Within WC, the (100) surface of La2Si3N4O3 (P-421m) (3.9 Å film) is found to have a CBM depth below vacuum of 1.84 eV.
Mg₂SnCdSe₄ (#123) was studied in PBE, where its electronic density of states near the Fermi level (within about 0.4 eV) equals 0.108 states/eV per atom.
Within PBE, the (112̄0) face of WC-type molybdenum phosphide (11.2 Å thick layer) is found to have an electronic density of states near the Fermi level (within about 0.2 eV) of 0.726 states/eV per atom.
Measurements on CsCl (Pm-3m) find a formation enthalpy of -443.04 kJ/mol (298 K). Within PBEsol+D3(BJ), rock-salt CsCl (Fm-3m) is found to have an enthalpy of formation of -2.15 eV atom⁻¹.